Al$_2$O$_3$-covered, gallium-terminated GaAs(001), added Mg atom (bonded to 3 O at 1.94 to 2.02 Å and 1 As at 2.48 Å; 0.2 Å into the amorphous Al2O3 from the interface) at a Ga dangling bond (backed by two As and one O) with Mg in place of the Ga (charge +2; 0.2 Å into the amorphous Al2O3 from the interface) in a stack; PBEsol ΔSCF on HSE06 geometries (remark: atoms' shifts narrowly missed their lab check; one small model of the interface; includes a wider rearrangement of the stack; atoms move off their sites; the defect has rebonded away from its first site); Mg 2p core-level energy below the GaAs valence band maximum, with one-point calibration to experiment 49.81 eV